r2SCAN run on orthorhombic Nb₂NiB₃ in Fmmm finished: states at the Fermi level per eV per atom of its element (Nb 4d) = 0.30, states at the Fermi level per eV per atom of its element (Ni 3d) = 0.26, states at the Fermi level per eV per atom of its element (B 2p) = 0.057
r2SCAN run on hexagonal Li₂TaVSe₄ in P6̄m2 finished: states at the Fermi level per eV per atom of its element (Ta 5d) = 0.42, states at the Fermi level per eV per atom of its element (V 3d) = 0.52, states at the Fermi level per eV per atom of its element (Se 4p) = 0.058
r2SCAN run on hexagonal CaMg₂Ga₆ in P6/mmm finished: states at the Fermi level per eV per atom of its element (Ca 3d) = 0.41, states at the Fermi level per eV per atom of its element (Ga 4s) = 0.060, states at the Fermi level per eV per atom of its element (Ga 4p) = 0.33
r2SCAN run on monoclinic Y₆AuSe₂S₃ in C2/m finished: states at the Fermi level per eV per atom of its element (Y 4d) = 0.56, states at the Fermi level per eV per atom of its element (Au 5d) = 0.050, states at the Fermi level per eV per atom of its element (Se 4p) = 0.059, states at the Fermi level per eV per atom of its element (S 3p) = 0.073
r2SCAN run on cubic MgCu₂In in Fm3̄m finished: states at the Fermi level per eV per atom of its element (Cu 3d) = 0.053, states at the Fermi level per eV per atom of its element (In 5s) = 0.047, states at the Fermi level per eV per atom of its element (In 5p) = 0.41
r2SCAN run on tetragonal BaZn₂SnSi in I4mm finished: states at the Fermi level per eV per atom of its element (Ba 5d) = 0.16, states at the Fermi level per eV per atom of its element (Zn 3d) = 0.007, states at the Fermi level per eV per atom of its element (Sn 5s) = 0.012, states at the Fermi level per eV per atom of its element (Sn 5p) = 0.25, states at the Fermi level per eV per atom of its element (Si 3p) = 0.21
r2SCAN run on tetragonal barium iron arsenide (BaFe₂As₂) in I4/mmm finished: states at the Fermi level per eV per atom of its element (Ba 5d) = 0.062, states at the Fermi level per eV per atom of its element (Fe 3d) = 0.12, states at the Fermi level per eV per atom of its element (As 4s) = 0.005, states at the Fermi level per eV per atom of its element (As 4p) = 0.041
r2SCAN run on orthorhombic Sc₆Cu₅Ag in Cmmm finished: states at the Fermi level per eV per atom of its element (Sc 3d) = 0.78, states at the Fermi level per eV per atom of its element (Cu 3d) = 0.10, states at the Fermi level per eV per atom of its element (Ag 4d) = 0.058